DFT results

DFT (PBE) run on trirutile magnesium ditantalate, +0.8% [001] uniaxial strain (remark: doubtful: the k-points may have missed a band edge, or a crossing of bands) finished: me* = 1.34 m₀
SevenNet-l3i5 (machine-learned potential) run on YSc2N3 in P-3m1 finished: VRH shear modulus G = 121.5 GPa, aggregate Young's modulus Y (VRH) = 296.0 GPa, C11 = 337.0 GPa, C12 = 96.56 GPa, C13 = 89.81 GPa, C33 = 349.0 GPa
r2SCAN meta-GGA run on SnSi3O8 in Fmm2, in the unit cell of GeSi3O8 finished: nearest-neighbor distance averaged over all atoms = 1.600 Å, mean Sn-site bond distance (CN = 4) = 1.881 Å
DFT (PBE) run on rock-salt ZrC in Fm-3m (remark: without LO-TO splitting) finished: highest Γ-point phonon frequency = 416 cm-1 [expt.: zone-centre TO phonon = 13 THz, or 434 cm⁻¹ (zone-centre optical mode, TO and LO not distinguished)]